| formula | system | method | remark | core-level Co 2p3/2 binding-energy shift (relative to the substrate's own line) [eV] | initial-state part of the Co 2p3/2 shift (relative to the substrate's own line) [eV] | final-state (screening) part of the Co 2p3/2 shift (relative to the substrate's own line) [eV] |
|---|---|---|---|---|---|---|
| bare (0001)-oriented cobalt surface | surface Co atom (bonded to 9 Co, and to 2 N of the adsorbate; level with the adsorbate-free surface's top heavy atom) beside intact adsorbed N2O, surface concentration Γ = 1.19 nm⁻² | r2SCAN ΔSCF on r2SCAN+rVV10 geometries | at best metastable, as a reacted form is lower; about the mean of a spin-split line | -0.15 | -0.14 | -0.01 |